First-principles data

## rutile SnO2 (P42/mnm), Rh on Sn's site, charge +1, spin 1, about D2h symmetry, nucleus: Sn with 6 O at 2.06 to 2.07 Å, 4.77 Å from the atom with the most spin, mean of 4 alike
HSE06 results
remark: the isotropic part lacks core polarization
smallest-magnitude principal value of the ¹¹⁹Sn hyperfine tensor: 1.83 MHz
¹¹⁹Sn hyperfine A-tensor eigenvalue with the second-largest absolute value: 2.54 MHz
tin-119 hyperfine tensor eigenvalue with the largest absolute value: 2.57 MHz